First-principles data

compound	case	theory	remark	result
a-SiO2 with a surface OH coverage of 4.1 per nm²	reaction O-[C4H12NSi]* + AlMe3 → O-AlMe2* + [C4H12NSi]Me (AlMe3 = trimethylaluminium) at a full inhibitor layer of bis(dimethylamino)dimethylsilane (bound by SiMe2(NMe2)2 + H* → SiC4H12N* + C2H7N; 2.1 per nm²), less one molecule per cell,, 1.45 nm² slab cell, gas phase at 10 Pa	transition-state theory on optB88-vdW//r2SCAN+rVV10	not checked against measurements; one patch of a glass that a learned potential made; the reference layer relaxed to a lower form; the slab has a lower form; with estimated vibrations	log10 of net reaction events per site per second at 150 °C, disregarding competing reactions -11.6; log10 of net reaction events per site per second at 250 °C, disregarding competing reactions -9.2; log10 of net reaction events per site per second at 350 °C, disregarding competing reactions -7.8
tetragonal (P42/nmc) Hf0.5Zr0.5O2 with Ti on 6.25% of the cation sites	clamped to the polar phase's (001) plane at -2% biaxial strain, in its own lowest orientation, one quasi-random Hf15Zr15Ti2O64 cell	r2SCAN+rVV10	-	average AIM (Bader) charge of Ti 2.33 e; average AIM (Bader) charge of Hf 2.74 e; average AIM (Bader) charge of Zr 2.70 e; average AIM (Bader) charge of O -1.35 e